| compound | space group | case | theory | compression modulus [GPa] |
|---|---|---|---|---|
| Ag2NiAl4 | No. 166 | - | DFT-r2SCAN | 115 |
| MgGa2SnN4 | Pmm2 | - | SevenNet-l3i5 (machine-learned potential) | 141 |
| La5Pb2O12 | No. 12 | - | SevenNet-0 (machine-learned potential) | 109 |
| CuNi7Sn8 | P-3m1 | - | DFT-PBEsol | 124 |
| RbGaAsH | No. 186 | lattice fixed to that of RbAlAsH | DFT-PBEsol | 35 |
| Li2V2Se3S | No. 156 | - | DFT-r2SCAN | 72 |
| Cs2CaPb2Te4 | No. 12 | - | PET-OMat-S (machine-learned potential) | 14 |
| Na3ScCl6 | No. 148 | - | PET-OMAD-S+D3(BJ) (machine-learned potential) | 27 |
| GaAl3P3As | No. 160 | lattice fixed to that of GaAl3P3Sb | MACE-MPA-0 (machine-learned potential) | 71 |
| Li3VO4 | I-43m | - | SevenNet-0 (machine-learned potential) | 73 |
| CoPdAu2In | No. 156 | - | PET-OMat-S (machine-learned potential) | 106 |
| TiPtSn | No. 194 | - | PET-MAD-S 1.6 (machine-learned potential) | 152 |